Simulation summary

Formula; Space group; System; Method; Remark; Result; experiment
zinc-blende ZnO; -; -; HSE06; -; "calculated maximum gap around the Fermi energy 2.378 eV; calculated energy separation between the highest filled and lowest empty states 2.378 eV"; band gap 3.27 eV (zinc blende)
RhAsTe; P21/c; (010) surface, 9.3 Å film; PBEsol; -; work function φ 4.78 eV; -
orthorhombic Hf2MoZn2 intermetallic; Cmmm; -; r2SCAN+SOC; -; D(E) averaged from about 0.2 eV below to about 0.2 eV above EF 0.704 states/eV per atom; -
InSn; P-6m2; (11-20) surface, 9.7 Å film; LDA; doubtful; D(E) averaged from about 0.2 eV below to about 0.2 eV above EF 0.589 states/eV per atom; -